Simulation summary

Formula & Symmetry & System & Theory & Remark & Result \\
\hline
Mg₂PBr & R3m & in the Mg₂AsBr lattice & PBE+D3(BJ) & - & elastic constant C33 28.48 GPa; elastic constant C44 9.27 GPa; Poisson's ratio (Hill average) 0.291; longitudinal speed of sound in a polycrystal 4.114 km/s; transverse speed of sound in a polycrystal 2.235 km/s; elastic Debye temperature 244.7 K \\
TiCo₆Ge₆ & P6/mmm & (112̄0) biaxial strain, ε = +1% & TPSS & - & density of states within about 0.4 eV of the Fermi level 0.752 states/eV per atom \\
VPtTe₄ & P2/m & - & LDA & doubtful: it includes the strain energy of another functional's geometry & formation energy -0.3 eV/atom \\
GePb2C2 & R3m & - & r²SCAN+rVV10 & doubtful: it includes the strain energy of another functional's geometry & formation energy 1.0 eV/atom \\
Ca₂AlTaO₆ & P4/mmm & - & HSEsol & - & calculated band gap 3.0 eV \\
InBN2 & R-3m & - & PBE & - & lowest optical phonon at the zone centre (negative if imaginary) -509.2 cm⁻¹ \\
magnesium germanium nitride & R3m & - & PBEsol & - & volume 12 Å³/atom \\
SnMoS4 & P-6m2 & -0.75% biaxial strain in the (0001) plane & PBE+D3(BJ) & doubtful: the gap is so narrow that the bands may be crossed or inverted & calculated smallest direct gap 1.217 eV \\